Simulation summary

Compound  Symmetry  System  Method  Formation energy [eV]
MoNiPd  Pmmn  neutral Ni vacancy, Ni-rich  r²SCAN  1.96
LuTiO3 perovskite  -  neutral lutetium vacancy defect, Lu-rich  r²SCAN  2.76
Hg3IrBr9  P-3, #147  neutral mercury vacancy defect, Hg-rich  r²SCAN+rVV10  2.30
Tl3Sc5O12  R-3, #148  neutral oxygen vacancy defect, O-rich  r²SCAN  2.51
Cd9In14GeS32  R3m  neutral In vacancy, In-rich  r²SCAN  4.36
HgZr(BO3)2  R-3, #148  neutral oxygen vacancy defect, O-rich  r²SCAN  4.47
Bi3Ga5O12  Ia-3d, #230  neutral gallium vacancy defect, Ga-rich  r²SCAN  7.30
NiCu7Al6  R-3m  neutral Cu vacancy, Cu-rich  r²SCAN  0.13
RbKTa2Te2O12  Imm2, #44  neutral oxygen vacancy defect, O-rich  r²SCAN  2.45
γ-InSe  -  neutral selenium vacancy defect, Se-rich  r²SCAN+rVV10  2.58
Co2N  Pnnm, #58  neutral nitrogen vacancy defect, N-rich  r²SCAN  0.37
Na5Ca7Co4N12  Pm, #6  neutral nitrogen vacancy defect, N-rich  r²SCAN  0.46